DFT results

Formula & Case & Method & Remark & Bond dissociation energy at 0 K [eV] \\
\hline
the gas-phase dissociation POF3 → POF2 + F & - & CCSD(T)//ωB97X-D3(BJ) & not checked against measurements & 6.13 \\
SiH$_2$(NSi$_2$H$_6$) + H channel of gas-phase SiH$_3$(NSi$_2$H$_6$) dissociation & - & r2SCAN-D4//ωB97X-D3(BJ) & not checked against measurements & 3.67 \\
gas-phase dissociation InMe2(hfac) → InMe(hfac) + CH3 & hfac: hexafluoroacetylacetonato & PBE0-D3(BJ)//ωB97X-D3(BJ) & not checked against measurements & 2.72 \\
gas-phase Cr(PF$_3$)$_2$ fragmentation yielding Cr(PF$_3$) and PF$_3$ & - & r2SCAN-D4//ωB97X-D3(BJ) & not checked against measurements & 0.47 \\
the gas-phase dissociation ReO3H → ReO3 + H & - & ωB97M-V//ωB97X-D3(BJ) & not checked against measurements & 3.44 \\
the gas-phase dissociation TaH2F2 → TaH2F + F & - & r2SCAN-D4//ωB97X-D3(BJ) & not checked against measurements & 6.70 \\
gas-phase dissociation nPrNH2 → CH3CH2CHNH2 + H & parent molecule: propylamine & B2GP-PLYP-D3(BJ)//ωB97X-D3(BJ) & not checked against measurements & 3.77 \\
TaO + Cl channel of gas-phase TaOCl dissociation & - & ωB97M-V//ωB97X-D3(BJ) & not checked against measurements; a ground state's spin is unsure; spin-contaminated; lacks the spin-orbit correction & 4.49 \\
IrHCl + H channel of gas-phase IrH$_2$Cl dissociation & - & CCSD(T)//ωB97X-D3(BJ) & not checked against measurements & 3.16 \\
gas-phase dissociation Nb(NtBu)(NEt2)3 → Nb(NtBu)(NEt2)2 + NEt2 & - & B2GP-PLYP-D3(BJ)//ωB97X-D3(BJ) & not checked against measurements & 3.76 \\
gas-phase dissociation Sb(iPr)Cl2 → Sb(iPr)Cl + Cl & - & CCSD(T)//ωB97X-D3(BJ) & not checked against measurements & 3.46 \\
HCN + H channel of gas-phase HCNH dissociation & parent molecule: iminomethyl radical & CCSD(T)//ωB97X-D3(BJ) & not checked against measurements & 0.71 \\